Simulation summary

When CuCr2S4 (space group Fd-3m) is calculated with r2SCAN, the V_zz(Cu) is 0.00 ×10²¹ V/m², the V_zz(Cr) is -0.52 ×10²¹ V/m², the EFG asymmetry parameter η at the Cr site is 0.00, the modulus of the chromium nuclear quadrupole coupling e²Qq/h is 1.89 MHz, the highest ν_NQR(Cr) is 0.946 MHz and the V_zz(S) is 1.03 ×10²¹ V/m². We ran r2SCAN on tetragonal UAsSe (space group P4/nmm) and found that its V_zz(As) is -28.2 ×10²¹ V/m², its EFG asymmetry parameter η at the As site is 0.00, its modulus of the arsenic nuclear quadrupole coupling e²Qq/h is 212 MHz, its highest ν_NQR(As) is 106 MHz, its V_zz(Se) is -2.82 ×10²¹ V/m² and its EFG asymmetry parameter η at the Se site is 0.00. We ran r2SCAN on monoclinic HfPdAu (space group C2/m) and found that its V_zz(Pd) is -6.39 ×10²¹ V/m², its EFG asymmetry parameter η at the Pd site is 0.31, its modulus of the palladium nuclear quadrupole coupling e²Qq/h is 102 MHz and its highest ν_NQR(Pd) is 30.0 MHz. When monoclinic Au2In2Se3S (space group C2) is calculated with r²SCAN+rVV10, the V_zz(In) is 9.07 ×10²¹ V/m², the EFG asymmetry parameter η at the In site is 0.83, the modulus of the indium nuclear quadrupole coupling e²Qq/h is 169 MHz, the highest ν_NQR(In) is 26.6 MHz, the V_zz(S) is -5.49 ×10²¹ V/m² and the EFG asymmetry parameter η at the S site is 0.46. We ran r²SCAN+rVV10 on rhombohedral B3N3Cl6 (space group R3) and found that its V_zz(B) is 2.14 ×10²¹ V/m², its EFG asymmetry parameter η at the B site is 0.48, its modulus of the boron nuclear quadrupole coupling e²Qq/h is 2.10 MHz, its highest ν_NQR(B) is 1.09 MHz, its V_zz(N) is 10.6 ×10²¹ V/m² and its EFG asymmetry parameter η at the N site is 0.51. We ran r²SCAN+U+rVV10 on monoclinic NaTlFeCl5 (space group C2/c) and found that its V_zz(Na) is -2.15 ×10²¹ V/m², its EFG asymmetry parameter η at the Na site is 0.06, its modulus of the sodium nuclear quadrupole coupling e²Qq/h is 5.40 MHz, its highest ν_NQR(Na) is 2.70 MHz, its V_zz(Tl) is -22.4 ×10²¹ V/m² and its EFG asymmetry parameter η at the Tl site is 0.44. When orthorhombic DyNiIn2 (space group Cmcm) is calculated with r2SCAN, the V_zz(Ni) is 2.84 ×10²¹ V/m², the EFG asymmetry parameter η at the Ni site is 0.59, the modulus of the nickel nuclear quadrupole coupling e²Qq/h is 11.1 MHz, the highest ν_NQR(Ni) is 5.88 MHz, the V_zz(In) is 9.11 ×10²¹ V/m² and the EFG asymmetry parameter η at the In site is 0.04. When tetragonal BaSrGe (space group P4/nmm) is calculated with r2SCAN, the V_zz(Ba) is 2.95 ×10²¹ V/m², the EFG asymmetry parameter η at the Ba site is 0.00, the modulus of the barium nuclear quadrupole coupling e²Qq/h is 16.8 MHz, the highest ν_NQR(Ba) is 8.42 MHz, the V_zz(Sr) is 0.23 ×10²¹ V/m² and the EFG asymmetry parameter η at the Sr site is 0.00. We ran r²SCAN+rVV10 on monoclinic TaMo2Se6 (space group C2/m) and found that its V_zz(Ta) is -15.2 ×10²¹ V/m², its EFG asymmetry parameter η at the Ta site is 0.03, its modulus of the tantalum nuclear quadrupole coupling e²Qq/h is 1166 MHz, its highest ν_NQR(Ta) is 250 MHz, its V_zz(Mo) is -8.85 ×10²¹ V/m² and its EFG asymmetry parameter η at the Mo site is 0.07. When tetragonal Ce2Pt2Cd (space group P4/mbm) is calculated with r2SCAN, the V_zz(Cd) is 6.20 ×10²¹ V/m² and the EFG asymmetry parameter η at the Cd site is 0.34. We ran r²SCAN+rVV10 on monoclinic Na3Ce2AcS6 (space group C2/m) and found that its V_zz(Ac) is 14.3 ×10²¹ V/m² and its EFG asymmetry parameter η at the Ac site is 0.12. When monoclinic K3La2HoTe6 (space group C2/m) is calculated with r²SCAN+rVV10, the V_zz(La) is 1.89 ×10²¹ V/m², the EFG asymmetry parameter η at the La site is 0.01, the modulus of the lanthanum nuclear quadrupole coupling e²Qq/h is 9.40 MHz and the highest ν_NQR(La) is 2.01 MHz. We ran r2SCAN on rhombohedral K6AmO6 (space group R-3) and found that its V_zz(K) is -4.72 ×10²¹ V/m², its EFG asymmetry parameter η at the K site is 0.93, its modulus of the potassium nuclear quadrupole coupling e²Qq/h is 6.89 MHz, its highest ν_NQR(K) is 3.91 MHz, its V_zz(O) is 5.81 ×10²¹ V/m² and its EFG asymmetry parameter η at the O site is 0.31. When monoclinic Sr2CuP2 (space group C2/m) is calculated with r2SCAN, the V_zz(Cu) is 9.64 ×10²¹ V/m², the EFG asymmetry parameter η at the Cu site is 0.23, the modulus of the copper nuclear quadrupole coupling e²Qq/h is 51.3 MHz and the highest ν_NQR(Cu) is 25.9 MHz. We ran r²SCAN+rVV10 on triclinic C16H13Cl3N2O3S (space group P-1) and found that its V_zz(S) is 16.2 ×10²¹ V/m², its EFG asymmetry parameter η at the S site is 0.43, its modulus of the sulfur nuclear quadrupole coupling e²Qq/h is 27.1 MHz and its highest ν_NQR(S) is 14.0 MHz. When Tb2Co(SO4)2(TeO3)2 (space group P-1) is calculated with r²SCAN+U, the V_zz(Co) is 10.4 ×10²¹ V/m², the EFG asymmetry parameter η at the Co site is 0.40, the modulus of the cobalt nuclear quadrupole coupling e²Qq/h is 106 MHz, the highest ν_NQR(Co) is 22.3 MHz, the V_zz(Te) is -49.1 ×10²¹ V/m² and the EFG asymmetry parameter η at the Te site is 0.13. When orthorhombic Sc2TiNi4Si4 (space group Immm) is calculated with r2SCAN, the V_zz(Sc) is 1.52 ×10²¹ V/m², the EFG asymmetry parameter η at the Sc site is 0.72, the modulus of the scandium nuclear quadrupole coupling e²Qq/h is 8.07 MHz, the highest ν_NQR(Sc) is 1.63 MHz, the V_zz(Ti) is -0.59 ×10²¹ V/m² and the EFG asymmetry parameter η at the Ti site is 0.92. When tetragonal LaFeCoGe2 (space group I-4m2) is calculated with r2SCAN, the V_zz(La) is -4.84 ×10²¹ V/m², the EFG asymmetry parameter η at the La site is 0.07, the modulus of the lanthanum nuclear quadrupole coupling e²Qq/h is 24.1 MHz, the highest ν_NQR(La) is 5.17 MHz, the V_zz(Fe) is 2.37 ×10²¹ V/m² and the EFG asymmetry parameter η at the Fe site is 0.01. We ran r2SCAN on orthorhombic CeFe3B2 (space group Cmmm) and found that its V_zz(B) is -0.19 ×10²¹ V/m², its EFG asymmetry parameter η at the B site is 0.05, its modulus of the boron nuclear quadrupole coupling e²Qq/h is 0.190 MHz and its highest ν_NQR(B) is 0.095 MHz. When rhombohedral Co2ZnC (space group R3m) is calculated with r2SCAN, the V_zz(Zn) is -6.34 ×10²¹ V/m², the EFG asymmetry parameter η at the Zn site is 0.00, the modulus of the zinc nuclear quadrupole coupling e²Qq/h is 18.7 MHz, the highest ν_NQR(Zn) is 5.61 MHz, the V_zz(C) is 0.71 ×10²¹ V/m² and the EFG asymmetry parameter η at the C site is 0.00. We ran r²SCAN+rVV10 on triclinic C16H15NO8 (space group P-1) and found that its V_zz(N) is -7.04 ×10²¹ V/m², its EFG asymmetry parameter η at the N site is 0.43, its modulus of the nitrogen nuclear quadrupole coupling e²Qq/h is 3.48 MHz and its highest ν_NQR(N) is 2.98 MHz. When monoclinic Sr2DyNbO6 (space group P21/c) is calculated with r2SCAN, the V_zz(Sr) is -4.68 ×10²¹ V/m², the EFG asymmetry parameter η at the Sr site is 0.25, the modulus of the strontium nuclear quadrupole coupling e²Qq/h is 34.6 MHz, the highest ν_NQR(Sr) is 5.73 MHz, the V_zz(Nb) is 1.37 ×10²¹ V/m² and the EFG asymmetry parameter η at the Nb site is 0.73. We ran r2SCAN on K9Y3Si12O32F2 (space group P-1) and found that its V_zz(F) is 0.57 ×10²¹ V/m² and its EFG asymmetry parameter η at the F site is 0.84. When orthorhombic La4SnCBi (space group Cmcm) is calculated with r2SCAN, the V_zz(Sn) is -7.81 ×10²¹ V/m², the EFG asymmetry parameter η at the Sn site is 0.15, the V_zz(C) is 1.41 ×10²¹ V/m², the EFG asymmetry parameter η at the C site is 0.02, the V_zz(Bi) is -13.9 ×10²¹ V/m² and the EFG asymmetry parameter η at the Bi site is 0.77.